Calculated properties

With PBE0, we obtain for hcp hafnium in P63/mmc a unit-cell parameter a of 3.220 Å and a c-axis length of 5.078 Å. Experiment gives Hf (P63/mmc) a = 3.19 Å (hexagonal).